First-principles data

HISS gives Br_Te in PdTeI in P4_2/mmc (1 in 8) (remark: doubtful: the cells may differ in a second way, such as a distortion that only some of them made, so their differences needn't come from the stated change) a DOS within ~0.4 eV of E_F of 0.236 states/eV per atom.
vdW-DF3-opt2 gives Ni substituting for Co in Sc2CoAl3 in P63/mmc (25% Ni) a DOS within ~0.4 eV of E_F of 0.791 states/eV per atom.
HSE12s gives Sc5Pd2As in Fmmm a DOS within ~0.4 eV of E_F of 0.576 states/eV per atom.
MS-B86bl gives Y2CoNiSn in Pm a DOS within ~0.4 eV of E_F of 0.850 states/eV per atom.
DFT-HSE06 gives Be substituting for Cu (site 1 of 2) in Cu3AsSe4 in I-42m (1 in 12) a DOS within ~0.4 eV of E_F of 0.155 states/eV per atom.
DFT-HSE06 predicts that Al substituting for As in Sc4AsTe3 in Cmmm (1 in 4) has a DOS within ~0.4 eV of E_F of 0.408 states/eV per atom.
r2SCAN+SOC gives Sc2Rh4ZnGa in P4/mmm a DOS within ~0.4 eV of E_F of 0.315 states/eV per atom.
r2SCAN+D3(BJ) gives a neutral S vacancy (site 4 of 4) in TaMoS4 in R3m (24-atom cell) a DOS within ~0.4 eV of E_F of 0.423 states/eV per atom.
DFT-r2SCAN gives neutral v_Al in ZrRhAl2 in P4/mmm (32-atom cell) a DOS within ~0.4 eV of E_F of 0.576 states/eV per atom.
DFT-HSE06 predicts that Ti_Rh in L12 TaRh3 (1 in 24) has a DOS within ~0.4 eV of E_F of 0.370 states/eV per atom.
DFT-HSE06 predicts that neutral v_In (site 2 of 2) in Zr12In3Ga in P4/mmm (32-atom cell) has a DOS within ~0.4 eV of E_F of 0.768 states/eV per atom.
rev-vdW-DF2 gives P_Te in Cu2ZnSnSe3Te in Cm (1 in 4) a DOS within ~0.4 eV of E_F of 0.281 states/eV per atom.
DFT-r2SCAN predicts that Y_Zr (14-fold site) in Zr3Pt5 in P4/mmm (1 in 12) has a DOS within ~0.4 eV of E_F of 0.443 states/eV per atom.
MS1 gives ScInTe2 in R3m a DOS within ~0.4 eV of E_F of 0.222 states/eV per atom.
DFT-HSE06 predicts that Au_Pd in CoPdZn6 in P4/mmm (1 in 4) has a DOS within ~0.4 eV of E_F of 0.333 states/eV per atom.
HSE12s predicts that a neutral As vacancy (site 2 of 2) in Ca3YHf2As6 in C2/m (36-atom cell) has a DOS within ~0.4 eV of E_F of 0.083 states/eV per atom.
DFT-HSE06 predicts that Cd_Al (6-fold site) in CaY2Cu2Al7 in R-3m (1 in 28) has a DOS within ~0.4 eV of E_F of 0.315 states/eV per atom.
DFT-PBEsol gives neutral v_Ru (next to 6 Al, 6 Ru and 2 Ta) in TaRu5Al4 in P-1 (30-atom cell) a DOS within ~0.4 eV of E_F of 0.577 states/eV per atom.
DFT-HSE06 predicts that Ge_Sb (site 3 of 3) in Ga4AlSb5 in F222 (1 in 15) has a DOS within ~0.4 eV of E_F of 0.343 states/eV per atom.
DFT-HSE06 gives As substituting for Si in Mg2Si in Pnma (1 in 16) a DOS within ~0.4 eV of E_F of 0.123 states/eV per atom.
vdW-DF-cx predicts that Fe substituting for Ni in SrNiGe3 in I4mm (1 in 5) has a DOS within ~0.4 eV of E_F of 0.381 states/eV per atom.
DFT-r2SCAN gives YCuZn in P31m a DOS within ~0.4 eV of E_F of 0.656 states/eV per atom.
DFT-r2SCAN predicts that a neutral Pt-on-Ir antisite in Zr2IrPt3Si4 in P-4m2 (40-atom cell) has a DOS within ~0.4 eV of E_F of 0.238 states/eV per atom.
DFT-HSE06 gives La2Zn3InAl4 in P-4m2 a DOS within ~0.4 eV of E_F of 0.199 states/eV per atom.
rSCAN gives As_In in D019 Ti3In (25% As) a DOS within ~0.4 eV of E_F of 1.047 states/eV per atom.
r2SCAN+D3(BJ) predicts that Al_Hf (10-fold site) in Hf3Te2 in I4/mmm (16.7% Al) has a DOS within ~0.4 eV of E_F of 0.511 states/eV per atom.
DFT-HSE06 predicts that Ag3In7Sn2 in P3m1 has a DOS within ~0.4 eV of E_F of 0.335 states/eV per atom.
OFR2 gives neutral Ga_V in VMo3Ga2C2 in P3m1 (32-atom cell) a DOS within ~0.4 eV of E_F of 0.574 states/eV per atom.
DFT-HSE06 predicts that HfZr5TiN7 in Cm has a DOS within ~0.4 eV of E_F of 0.296 states/eV per atom.
DFT-r2SCAN predicts that Sn_Co in CoPt3 in Pm-3m (1 in 8) has a DOS within ~0.4 eV of E_F of 0.787 states/eV per atom, a spin polarization P close to the Fermi level of -14.90 %, a net spin magnetic moment per cell of 21.15 Bohr magnetons and a highest spin magnetic moment among all atomic sites of 2.299 Bohr magnetons.
DFT-HSE06 predicts that a neutral Al vacancy in TiCoAl in Cmcm (36-atom cell) has a DOS within ~0.4 eV of E_F of 0.421 states/eV per atom.
DFT-PBEsol gives neutral Si_Cu in ZrCuSi2 in P4/nmm (32-atom cell) a DOS within ~0.4 eV of E_F of 0.239 states/eV per atom.